Within r²SCAN+rVV10, from the Fermi surface, In3SbTe2 (space group Immm) is found to have a mean plasma energy ħω_p of 5.82 eV. NiV<sub>3</sub>Zr<sub>2</sub> (space group P6<sub>3</sub>/mmc) was studied in r²SCAN, from the Fermi surface, where its mean plasma energy ħω_p equals 2.50 eV. Within r²SCAN, from the Fermi surface, Nb<sub>5</sub>PbSe<sub>8</sub> (space group C2/m) is found to have a mean plasma energy ħω_p of 1.82 eV. Within r²SCAN, from the Fermi surface, CoSe<sub>4</sub>Zr<sub>2</sub> (space group C2/m) is found to have a mean plasma energy ħω_p of 2.62 eV.